Task: estimate the PBE0-D3(BJ)//ωB97X-D3(BJ) result for the gas-phase dissociative electron attachment e⁻ + SiHMeCl → SiHMe + Cl⁻ (remark: not checked against measurements).
Answer: thermochemical threshold energy at 0 K 0.42 eV

Q: What does B2GP-PLYP-D3(BJ)//ωB97X-D3(BJ) give for gaseous Mg(NH2)2 (name: diamidomagnesium) (remark: not checked against measurements)?
A: The vertical ionization energy is 8.63 eV, the adiabatic ionization energy is 8.51 eV, the adiabatic electron affinity is 0.16 eV and the anion vertical detachment energy is 0.71 eV.